When brookite (O2Ti) is calculated with r²SCAN shifted to the HSE06 gap, the direct absorption onset at α = 1 μm⁻¹ is 4.09 eV, the theoretical absorption edge offset above Eg is 0.23 eV, the direct absorption onset at α = 10 μm⁻¹ is 4.48 eV, the α_direct at λ = 589 nm is 0.00 per μm and the ideal solar conversion efficiency of a 0.5 micron thick PV cell without phonon-assisted absorption is 0.0 %.

When orthorhombic Ge3PtV12 (Pmmm) is calculated with r²SCAN, the intraband plasma frequency is 2.13 eV, the root mean square (RMS) electron velocity on the Fermi surface is 1.49 ×10⁵ m/s, the electrical resistivity times electron MFP is 17.8 ×10⁻¹⁶ Ω m², the ωp,min is 1.93 eV, the maximum plasma frequency is 2.23 eV and the ρ × λ (best axis) is 15.8 ×10⁻¹⁶ Ω m².

When monoclinic LaMg9Pd3 (C2/m) is calculated with r²SCAN, the N_5d(EF) of La in states/(eV·La atom) is 1.84, the N_4f(EF) of La in states/(eV·La atom) is 0.092 and the N_4d(EF) of Pd in states/(eV·Pd atom) is 0.14.

We ran r²SCAN on orthorhombic GeIrTb (Pnma) and found that its real part of the dielectric function at 633 nm is 6.2 and its imaginary part of the dielectric constant at a wavelength of 633 nm is 13.

When triclinic C9H12N2O7S (P-1) is calculated with r²SCAN+rVV10, the effective mass of holes at an angle of 3° to [1−10] is 4.8 m_0.

We ran r²SCAN+rVV10 on orthorhombic CdCl5KRb2 (Immm) and found that its energy separation ΔE to the next valence band is 0.10 eV.

We ran r²SCAN on monoclinic Ag2Mo2O7 and found that its E_above_hull is 0.0 meV/atom, its atomization energy per atom is 4.95 eV/atom and its ρ is 5.82 g/cm³.

We ran r²SCAN shifted to the HSE06 gap on orthorhombic MoO8Pa2Pb (Cmmm) and found that its a-axis refractive index at 589 nm is 2.50, its refractive index at 589 nm for light polarized along b is 2.25 and its index of refraction along c at a wavelength of 589 nm is 2.80.

We ran r²SCAN on orthorhombic Ge2Ni3 (Cmcm) and found that its nickel 3d occupation number per atom is 8.9, its Ni 3d-band center vs. EF (occupied states) is -2.20 eV, its germanium 4s occupation number per atom is 1.5, its Ge 4s-band center vs. EF (occupied states) is -9.34 eV, its germanium 4p occupation number per atom is 3.0 and its Ge 4p-band center vs. EF (occupied states) is -4.08 eV.

We ran r²SCAN+rVV10 on C12H8N2O4S3 (P-1) and found that its E_above_hull is 446 meV/atom, its atomization energy per atom is 4.91 eV/atom and its ρ is 1.75 g/cm³.

We ran r²SCAN+U on orthorhombic BaMn2O6Tb (Cmmm) and found that its E_form is -2.7 eV/atom.

We ran r²SCAN on Mn3GaC2 (P63/mmc) and found that its product of resistivity and electron mean free path along the least favourable axis is 204 ×10⁻¹⁶ Ω m².

When Ce2NiN2 (I4/mmm) is calculated with r²SCAN, the theoretical bandgap is 0.0 eV.

When orthorhombic Ba2Br5K (Immm) is calculated with r²SCAN+rVV10, the E_above_hull is 112 meV/atom, the atomization energy per atom is 3.90 eV/atom and the ρ is 3.87 g/cm³.

We ran r²SCAN on LaNiSb (P-6m2) and found that its absolute value of the nuclear quadrupole coupling constant of nickel is 24.8 MHz, its position of the highest-frequency peak in the nickel NQR spectrum is 12.4 MHz, its EFG Vzz (Sb) is -4.61 ×10²¹ V/m², its Sb-site field-gradient asymmetry parameter is 0.00, its absolute value of the nuclear quadrupole coupling constant of antimony is 60.5 MHz and its position of the highest-frequency peak in the antimony NQR spectrum is 18.2 MHz.

When orthorhombic CeRh2Si (Cmcm) is calculated with r²SCAN, the shear modulus μ is 50.3 GPa, the E is 134 GPa, the Poisson ratio is 0.33, the ρ is 8.51 g/cm³, the modulus of hydrostatic compression is 135 GPa and the A^U is 0.44.